First-principles data

crystal; space group; case; method; remark; result
amorphous Si-O-C network in which 9% of the atoms are C and none are H (model stoichiometry Si₄₂C₁₀O₆₄); -; one H2 molecule, site of lowest insertion energy in one supercell, nearest atom of the unperturbed glass 3.05 Å from its center, tightest contact H–O 2.75 Å; r²SCAN+rVV10; "not checked against measurements; the glass is a bond-switching model"; "incorporation energy E_inc (free-gas reference, negative means bound) -0.12 eV; ΔZPE of dissolution 0.05 eV"
the reaction 2 NH2* → NH3* + NH* on Hf/N-terminated HfN(100); -; -; rev-vdW-DF2; the program warned about an electronic state; "r(N···H) of the scissile bond in the transition structure 1.41 Å; forming N-H bond distance at the TS 1.25 Å; magnitude of the TS imaginary frequency with the slab atoms held fixed 1009 cm⁻¹; Bader charge on the adsorbate in the transition state (net) -1.14 e; zero-point energy contribution to the forward activation barrier -0.16 eV"
the gas-phase ion-pair formation e⁻ + SeO(OH) → Se(OH)⁺ + O⁻ + e⁻; -; -; ωB97M-V//ωB97X-D3(BJ); not checked against measurements; 0 K thermochemical limit for the reaction 11.70 eV
the CsCl-type NiAl(110) / one sheet of 2H-MoS2 / CsCl-type NiAl(110) junction; -; listed from the bottom up, matched at 9:12:9 surface cells, strained by up to 1.7%, each crystal's close-packed rows turned from the last one's by 14° then 14°, taking the sheet's zigzag rows; rev-vdW-DF2; "the same calculation in r2SCAN missed its lab check; an idealized interface"; work of adhesion (between the 2H-MoS2 and the upper NiAl) 0.64 J/m²
InGaZnO₄; P2/m, #10; silicon at the gallium position complexed with a fluorine interstitial defect, Ga and Zn ordered in rows, charge +1, spin 1/2, about C1 symmetry, nucleus: Zn with 5 O at 1.95 to 2.17 Å, 2.0 Å from the atom with the most spin; r²SCAN on HSE06 geometries; "a lower, rearranged state exists; the isotropic part lacks core polarization"; "isotropic hyperfine coupling constant of ⁶⁷Zn -21.6 MHz; Zn-67 anisotropic HFCC A_dip (A∥ = A_iso + 2A_dip) 1.13 MHz"
amorphous In-Ga-Zn oxide (In:Ga:Zn = 2:1:2); -; "O atom (bonded to 2 In and 2 Zn; 3.69 Å from the defect) at an O vacancy (charge +2; the missing O was bonded to 1 In and 2 Ga; nearest metals Ga at 2.6 Å, In at 2.7 Å, Ga at 2.8 Å, Zn at 3.3 Å and Ga at 3.3 Å)"; HSE06 on r²SCAN geometries; "such values missed their lab check; a learned potential made the glass"; ¹⁷O NMR quadrupolar coupling parameter C_Q -3.09 MHz
Pt(111) with 8.4 F/nm² on the terrace; -; etch step *PtF3 + *F → PtF4(g) (the Pt is an adatom, and takes F from the terrace), 1.07 nm² surface cell; rev-vdW-DF2//r²SCAN+rVV10; "not checked against measurements; a higher saddle may lie on the way; the open-shell product is less sure"; effective activation energy E_a,eff (largest uphill climb from any state to a later one, desorption included) 1.95 eV
gaseous MoO(OMe)⁺; -; triplet, cation of: methoxooxomolybdenum; ωB97X-D3(BJ); -; "shortest Mo–O bond length (central atom to ligand) 1.630 Å; largest Mo–O separation between centre and ligand 1.815 Å; angle O-Mo-O 130 °"
dissociation of HfCl₂(NH₂) into HfCl(NH₂) and Cl in the gas phase; -; -; ωB97M-V//ωB97X-D3(BJ); "not checked against measurements; the spin-orbit correction may lower a closed shell slightly too much"; bond strength (BDE, 0 K) 5.14 eV
clean Si(100)-p(2×2) surface with asymmetric dimers; -; "C atom (bonded to 3 H and N; one of 2 alike) of intact adsorbed HNMe2, coverage = 0.85/nm2"; PBEsol ΔSCF on r²SCAN+rVV10 geometries; -; C 1s binding energy (referenced to the vacuum level of the adsorbate-free surface, calibrated to one measured line) 291.39 eV
amorphous Si₂₈B₆P₄O₇₅ (BPSG, 3 B : 2 P : 14 Si); -; one H2O molecule, migration saddle point at a single cell's bottleneck, within a ring of 8 Si, 2 B, 1 P and 11 O, nearest atom of the unperturbed glass 2.04 Å from the center, H–O the shortest contact at 1.58 Å; r²SCAN+rVV10; "the glass is a bond-switching model; a lower path may be missing"; "rigid-host harmonic ω_max of the guest 3710 cm⁻¹; harmonic wavenumber ν̃ of the 2nd highest guest mode in a rigid glass matrix 3350 cm⁻¹; 3rd highest harmonic vibrational wavenumber of the guest in the rigid glass 1650 cm⁻¹; guest harm. vib. freq. (4th highest, glass fixed) 730 cm⁻¹; guest harm. vib. freq. (5th highest, glass fixed) 600 cm⁻¹; guest harm. vib. freq. (6th highest, glass fixed) 460 cm⁻¹"
the aqueous cleavage of the Si-O bond of Si(OH)2-O in the ring Si(OH)2O(Si(OH)2O) (a cluster model of strained SiO2) by water (helped by H3PO4); -; 3 further explicit waters, etchant at 1 mol/L, associative path; PBE0-D3(BJ)/SMD//B3LYP-D4; "this method missed its lab check; in ωB97M-V/SMD it lies below a neighboring minimum, so is no barrier from that side"; "ΔG‡(TS2, H transfer) measured from the separated reactants at 25 °C 10.4 kJ/mol; free energy of the third transition state (Si-O bond breaking with hydrogen transfer) with respect to the isolated reactants at 25 °C 6.8 kJ/mol"
gas-phase dissociation IrCp(PH3) → IrCp + PH3; -; -; B2GP-PLYP-D3(BJ)//ωB97X-D3(BJ); not checked against measurements; bond strength (BDE, 0 K) 2.54 eV
aqueous equilibrium [Ru(H2O)6]³⁺ + C6H6NO6³⁻ ⇌ [Ru(C6H6NO6)(H2O)2] + 4 H2O; -; ligand, in any protonation state: nitrilotriacetate; ωB97M-V/C-PCM//B3LYP-D4 with no outer waters; the same calculation in ωB97M-V/SMD missed its lab check; log10 of the stability constant at 25 °C 76.6
Zn2SnO4; P4122; interstitial Al; r²SCAN; the guest may have taken a host atom's site; shortest Al–O separation, defect charge +3 1.89 Å
α-quartz SiO₂; -; fluorine interstitial defect, lowest-energy structure taken separately for each charge; HSE06; "the supercell may bias an open shell's anisotropy; not checked against measurements"; "strain derivative of the formation energy in charge state 0 under tensile biaxial strain in the (001) plane -112 meV/%; dE_f/dε for uniaxial stress ∥ [100] (ε > 0 in tension, q = 0, min. over orientations) -87 meV/%; dE_f/dε for uniaxial stress ∥ [100] (ε > 0 in tension, q = 0, max. over orientations) -29 meV/%"
amorphous oxide with a metal composition of In:Ga:Zn = 10:1:1; -; "O atom (bonded to 3 In and 1 Zn; 2.90 Å from the defect) at interstitial H (charge +1; as a hydroxyl; nearest metals Zn at 2.2 Å, In at 2.6 Å, In at 2.7 Å, In at 2.8 Å and In at 2.9 Å)"; HSE06 on r²SCAN geometries; "such values missed their lab check; a learned potential made the glass; the sign means little, as η is near 1"; ¹⁷O NMR quadrupolar coupling parameter C_Q -0.95 MHz
non-crystalline Al₂O₃ with an areal fluorine density of 7.2 atoms nm⁻²; -; RuO4 adsorbed, 1.11 nm² supercell; transition-state theory on rev-vdW-DF2//r²SCAN+rVV10; "not checked against measurements; one patch of a glass that a learned potential made; the slab has a lower form"; "Arrhenius desorption activation energy of the intact molecule at 250 °C 0.64 eV; 150 °C rate constant for desorption as the intact molecule, as log10(k/s⁻¹) 8.4; 250 °C rate constant for desorption as the intact molecule, as log10(k/s⁻¹) 9.9; 350 °C rate constant for desorption as the intact molecule, as log10(k/s⁻¹) 10.8; 450 °C rate constant for desorption as the intact molecule, as log10(k/s⁻¹) 11.5"
bare Cu(111); -; pyrrole adsorbed, 0.88 nm² cell; optB88-vdW//r²SCAN+rVV10; not checked against measurements; E_ads of the molecule (negative = bound) -0.70 eV
H/4H-SiC(0001) (1 ML, atop Si); -; "surface C atom (bonded to 4 Si; 0.6 Å below the surface's top heavy atom; one of 12 alike)"; HSE06 ΔSCF on r²SCAN+rVV10 geometries; -; "vacuum-referenced C 1s core-level binding energy calibrated against one experimental peak 288.08 eV; C 1s BE shift from the substrate signal 0.04 eV"
polar orthorhombic HfO₂ (space group Pca2₁); -; epitaxial constraint: polar phase (001), biaxial strain +3%, orientation chosen by lowest energy for this phase; HSE06 on r²SCAN+rVV10 geometries; not checked against measurements; calculated band gap E_g 6.1 eV
Ge-Ge oxidation step for SiGe in aqueous H₂O₂ (cluster model: Ge(SiH₃)₂(OH)-GeH₃); -; 3 additional explicit water molecules, 1 M etchant, single-step oxidation; LC-ωPBE-D3(BJ)/SMD//B3LYP-D4; "this method missed its lab check; the change with temperature is unreliable; B3LYP-D4 and ωB97M-V disagree, so the saddle may be misplaced; ωB97M-V's barriers for Ge and SiGe are far above those from measured etch rates"; log10 of the Eyring rate constant per bond (s⁻¹) at 80 °C and 1 M etchant -17.3
a single Co adatom on Ru(0001) with In in a quarter of its top layer; -; -; transition-state theory on r²SCAN+rVV10 with PBEsol's prefactor; "not checked against measurements; the slab's magnetism may be an artefact; the added element's arrangement is assumed; the prefactor is assumed, and may be tenfold off"; "site-exchange rate per path with a top-layer atom, 25 °C 2.4e-16 s⁻¹; site-exchange rate per path with a top-layer atom, 100 °C 1.1e-10 s⁻¹; site-exchange rate per path with a top-layer atom, 250 °C 0.00032 s⁻¹; site-exchange rate per path with a top-layer atom, 400 °C 1.2 s⁻¹"
the reaction cyclo[CCH(O)CH2CH2CCHCH2CH]* → cyclo[CCH(O)CH2CH2CCHCHCH]* + H* on Rh(111); -; -; RPBE//rev-vdW-DF2; -; energy barrier for the surface reaction from the adsorbed initial state 0.60 eV
Si₃N₄ (amorphous, 4.3 NH₂ + 4.3 NH per nm²); -; "C atom (in C4F5; bonded to 2 F and C) of reacted hexafluorobutadiene (split into C4F5 (on N) and F (on Si)), coverage = 0.86/nm2"; HSE06 ΔSCF on r²SCAN+rVV10 geometries; "its lab check passed, but had no case like this; one small patch, and a learned potential made the glass; the surface is metastable, as it has a lower form; other products may be lower; less sure, as electrons probably drifted into a level that the hole pulls down"; C 1s binding energy (referenced to the vacuum level of the adsorbate-free surface, calibrated to one measured line) 293.78 eV
amorphous oxide with a metal composition of In:Ga:Zn = 1:3:6; -; "O atom (neighbours Zn at 1.93 Å (which has 4 O), Zn at 1.97 Å (4 O), Zn at 1.98 Å (3 O), Zn at 2.01 Å (3 O); 1.94 Å from the defect) at an O vacancy holding one H (charge -1; as H on metal; the missing O was bonded to 1 Ga and 3 Zn; nearest metals Zn at 1.4 Å, Zn at 1.4 Å, Zn at 1.6 Å, Zn at 3.4 Å and Zn at 3.4 Å)"; LAK on r²SCAN geometries; "such values missed their lab check; a learned potential made the glass; metals trap two of the electrons, and in HSE06 such forms are almost never as stable as charge +1; the sign means little, as η is near 1"; "¹⁷O NMR quadrupolar coupling parameter C_Q -2.06 MHz; electric field gradient asymmetry parameter 0.87"
interstitially incorporated Mg in amorphous Si₂N₂O; -; charge q = +2, E_F − E_VBM = E_g/2, mean of the per-cell minimum-energy sites; PBEsol on r²SCAN geometries; "not checked against measurements; a learned potential made the glass; the guest binds to a flaw of the glass in some cells"; "incorporation energy with respect to bulk Mg -0.12 eV; dissolution energy with respect to a free Mg atom -1.83 eV"
otherwise clean silicon (001)-(2×1) surface; -; reaction Cl* + H* → HCl(g) (recombinative desorption) at facing atoms of two dimer rows (Si-Cl and Ge-H), 2.36 nm² surface cell; transition-state theory on RPBE//r²SCAN+rVV10; "r2SCAN+rVV10 missed its lab check on barriers; a state with two lone dangling bonds may have a lower, spin-polarized form; the products lie above the transition state"; "log10(k/s⁻¹) at 400 °C 2.1; log10(k/s⁻¹) at 600 °C 4.7; log10(k/s⁻¹) at 800 °C 6.3; log10(k/s⁻¹) at 1000 °C 7.5"
adatom-bearing Co(0001); -; reaction Co* + 2 HCl(g) + 2 CO(g) → CoCl2(CO)2(g) + H2(g) at the added Co atom (originally bonded to 3 Co), 1.31 nm² surface cell; rev-vdW-DF2//r²SCAN+rVV10; "not checked against measurements; another spin state is close in energy"; net reaction energy per atom removed -1.91 eV
polar orthorhombic (Pca21) HfO2 with Y on 6.25% of the cation sites and compensating vacancies on 1.56% of the O sites, with the dopants filling adjacent cation planes in turn, normal to the polar phase's c axis; -; stress-free, Hf30Y2O63 cell, single domain, axis 1 the long one and 3 along the polarization as counted from fluorite; PBEsol; not checked against measurements; "elastic stiffness coefficient c44 (Voigt notation) 84 GPa; elastic stiffness coefficient c55 (Voigt notation) 83 GPa; elastic stiffness coefficient c66 (Voigt notation) 121 GPa"
solid Ir(C5Me5)(cod); -; molecular solid, space group: P21/c, formula units per primitive cell: 4, packing: hypothetical, from the Co analog; PBE0-D4//rev-vdW-DF2; the same calculation in rev-vdW-DF2 missed its lab check on differences between like compounds; "vibrationless sublimation energy Δ_subE at 0 K 98.2 kJ/mol; sublimation enthalpy at 298 K, estimated as the static lattice energy magnitude minus 2RT 93.3 kJ/mol; D4 term of the sublimation energy excluding zero-point and thermal effects 112.4 kJ/mol"
gas-phase dissociation AlMeBr2 → AlBr2 + CH3; -; -; ωB97M-V//ωB97X-D3(BJ); not checked against measurements; bond strength (BDE, 0 K) 3.58 eV